Calculated properties

crystal & space group & case & method & remark & result \\
\hline
triclinic zinc hexafluoroarsenate (Zn(AsF6)2) & P-1 & - & r²SCAN+rVV10 & - & energy above the convex hull 0.0 meV atom⁻¹; crystal binding energy relative to isolated atoms 3.60 eV per atom; density 4.19 g/cm^3 \\
monoclinic PtGe2Te2Se2 & C2/m & - & r²SCAN + SOC & The undoped crystal's own electrons and holes change the coefficient by 10 μV/K or more up to 10¹⁸ per cm³ at 300 K, up to 10¹⁹ at 600 K and up to 10²⁰ at 900 K, and the second set's often at heavier doping and lower temperature too. Those values, of which some even have their sign reversed, hang on the gap, and on giving electrons and holes the same relaxation time. r2SCAN usually makes a gap too narrow. HSE06 gives these bands a gap of 0.40 eV & intrinsic Seebeck coefficient at 300 K -103 uV/K; intrinsic Seebeck coefficient at 600 K -43 uV/K; intrinsic Seebeck coefficient at 900 K -25 uV/K \\
Ba3Sn2O7 & I4/mmm & at 600 K & DFT-r2SCAN & - & grain-interior phonon thermal conductivity parallel to a at 100 nm grain size 2.6 W/m-K; intragranular κ_lat along the b axis (grain size 100 nm) 2.6 W/m-K; c-axis κph within one 100 nm crystallite 1.3 W/m-K \\
SrTi2O5 & Cmcm & electrons & HSE06 + SOC & - & max. power factor/τ (T = 300 K) 10 ×10¹⁰ W/(m K² s); max. power factor/τ (T = 600 K) 19 ×10¹⁰ W/(m K² s); max. power factor/τ (T = 900 K) 25 ×10¹⁰ W/(m K² s) \\
orthorhombic ScPtP & Pnma & conduction-band electrons & r²SCAN + SOC & The undoped crystal's own electrons and holes change the coefficient by 10 μV/K or more up to 10²⁰ per cm³ at 300 K, up to 10²⁰ at 600 K and up to 10²¹ at 900 K, and the second set's often at heavier doping and lower temperature too. Those values hang on the overlap, and on giving electrons and holes the same relaxation time. r2SCAN can close a real gap. HSE06 gives these bands no gap & Seebeck coefficient S at T = 900 K and doping concentration 1e+18 cm⁻³ -15 uV/K; Seebeck coefficient S at T = 900 K and doping concentration 1e+19 cm⁻³ -16 uV/K; Seebeck coefficient S at T = 900 K and doping concentration 1e+20 cm⁻³ -27 uV/K; Seebeck coefficient S at T = 900 K and doping concentration 1e+21 cm⁻³ -70 uV/K \\
hexagonal BaAu2 & P6/mmm & holes & HSE06 + SOC & - & Seebeck coefficient S at T = 900 K and doping concentration 1e+18 cm⁻³ -16 uV/K; Seebeck coefficient S at T = 900 K and doping concentration 1e+19 cm⁻³ -16 uV/K; Seebeck coefficient S at T = 900 K and doping concentration 1e+20 cm⁻³ -16 uV/K; Seebeck coefficient S at T = 900 K and doping concentration 1e+21 cm⁻³ -15 uV/K \\
orthorhombic YAuTe2 & Amm2 & conduction-band electrons & HSE06 + SOC & - & max. power factor/τ (T = 300 K) 0.076 ×10¹⁰ W/(m K² s); max. power factor/τ (T = 600 K) 0.17 ×10¹⁰ W/(m K² s); max. power factor/τ (T = 900 K) 0.38 ×10¹⁰ W/(m K² s) \\
hexagonal BaCaAs2 & P-6m2 & - & r²SCAN and r²SCAN+rVV10 & - & static relative permittivity 12.5 \\
TaO2 & I41/a & electrons & HSE06 + SOC & - & Seebeck coefficient S at T = 300 K and doping concentration 1e+18 cm⁻³ -642 uV/K; Seebeck coefficient S at T = 300 K and doping concentration 1e+19 cm⁻³ -445 uV/K; Seebeck coefficient S at T = 300 K and doping concentration 1e+20 cm⁻³ -255 uV/K; Seebeck coefficient S at T = 300 K and doping concentration 1e+21 cm⁻³ -109 uV/K \\
orthorhombic SrHo2O4 & Pnma & - & DFT-r2SCAN & 4f levels left out & energy above the convex hull 0.0 meV atom⁻¹; density 7.95 g/cm^3 \\
orthorhombic BaCr2O4 & Pmmn & - & r²SCAN+U and HSE06 & - & highest longitudinal-optic (LO) polar mode frequency 678 cm^-1 \\
tetragonal Mg2SiSe4 & I-42m & - & r²SCAN and r²SCAN+rVV10 & signs depend on the cell's orientation & ionic contribution to the electro-optic coefficient r41 -0.05 pm/V; ionic contribution to the electro-optic coefficient r63 0.25 pm/V \\